Calculated properties

Calculations on MgPt5Sn (space group P4/mmm, #123) with rVV10 (remark: without LO-TO splitting) yield a highest-frequency Γ mode without LO–TO splitting of 253 cm⁻¹.
Calculations on Co4FeNi5 (space group P4/mmm, #123) (constrained to the Mn5FeCo4 lattice) with SOGGA yield an electronic density of states near the Fermi level (within about 0.2 eV) of 1.781 states/eV per atom, a spin polarisation near the Fermi level of -78.48 % and a highest spin magnetic moment among all atomic sites of 2.784 μ_B.
With r²SCAN, we obtain for ordered Mg0.5Cd0.5Y3In2 (space group P4/mmm, #123) an electronic density of states near the Fermi level (within about 0.4 eV) of 0.595 states/eV per atom, a polycrystalline shear modulus in the Voigt-Reuss-Hill approximation of 31.32 GPa, a Young's modulus (Voigt–Reuss–Hill average) of 79.93 GPa, a second-order elastic constant C11 of 79.45 GPa, a second-order elastic constant C12 of 47.80 GPa and a second-order elastic constant C13 of 50.70 GPa.
With HSE, we obtain for Cd6SiO8 (space group Fm-3m) (at 2 GPa) a volume of 12.9 Å3/atom.